{"compound": "copper", "space_group": "Fm-3m, no. 225", "system": "ordered alloy with In substituting for 1 of 16 Cu atoms, charge-neutral Cu15In supercell (Im-3m)", "method": "RPBE", "mean lattice constant a (of the host's cell) [Å]": 3.737}
{"compound": "wolfram", "space_group": "Im-3m, no. 229", "system": "ordered alloy with Ru substituting for 1 of 16 W atoms, W15Ru (Pm-3m), neutral cell", "method": "RPBE", "mean lattice constant a (of the host's cell) [Å]": 3.188}